DFT results

According to r²SCAN, CGe3Si3Sn (Pm) has a ΔE_mix vs. R3m Ge4Si3C and R3m Sn4Si3C of -19.20 meV atom⁻¹. At the PBEsol level, a neutral H interstitial in Ge8S3Te5 (Pm) (32-atom cell) shows a maximum displacement of a host atom from its unrelaxed position of 0.405 Å. At the PET-OMAD-S (machine-learned potential) level, a (001)-oriented surface of AsScSe (Pnma) (thickness t = 13.6 Å) shows an E_surf of 0.87 J/m2. At the r2SCAN+SOC level, a (001)-oriented surface of HfSbTi2 (Cmcm) (thickness t = 5.9 Å) shows a workfunction of 3.92 eV. At the MS1 level, Cs3RbKNaAs2 (P3m1) shows a CBM effective mass of 0.18 mₑ. At the r2SCAN-L level, a neutral Sc antisite on the Rh site in AuRh2Sc5 (Fmmm) (32 atoms per supercell) shows a density of states within about 0.4 eV of the Fermi energy of 1.074 states/eV per atom. According to r2SCAN+D3(BJ), a sheet of Pt3TeSe5 (R3) (1 layer) has a computed E_gap of 1.41 eV. According to HSE06, La11Sn12Zn12Zr (P-31m) has a density of states within about 0.4 eV of the Fermi energy of 0.259 states/eV per atom. At the PBEsol level, substitutional Ir on the Si site in β-O4SiSr2 (P2_1/c) (substituted fraction x = 1/4) (remark: doubtful: the result may have an error that comes from the set-up or the analysis) shows a maximum site-projected spin moment of 1.226 Bohr magnetons. At the SevenNet-l3i5 (machine-learned potential) level, Co2Fe3Pt (P-3m1) shows a frequency of the lowest Γ-point optical mode (negative values denote imaginary frequencies) of 99.43 1/cm. At the LDA level, a neutral As vacancy (site 3 of 7) in Ga4Al4As7Sb (Cm) (32-atom cell, from the pure elements) (remark: doubtful: it includes the strain energy of another functional's geometry) shows an E_form of 3.68 eV. At the PBEsol level, a neutral Sr vacancy in SrRuFeGe2 (I-4m2) (25-atom cell) shows a density of states within about 0.4 eV of the Fermi energy of 0.776 states/eV per atom, a spin polarisation in the vicinity of the Fermi level of -42.93 %, a total magnetic moment per cell of 8.895 Bohr magnetons and a maximum site-projected spin moment of 2.036 Bohr magnetons. At the HSEsol level, S2SbSc (C2/c) shows a computed E_gap of 0.00 eV. At the PBEsol level, a 2D sheet of ordered ZrSe1.5Te0.5 shows a workfunction of 5.07 eV. According to LAK, PtNi3Ge4 (Pm) has a density of states within about 0.4 eV of the Fermi energy of 0.305 states/eV per atom. At the optB88-vdW level, CaPtO3 (P6322) (remark: doubtful) shows a harmonic mean of the directional hole effective masses of 2.340 mₑ.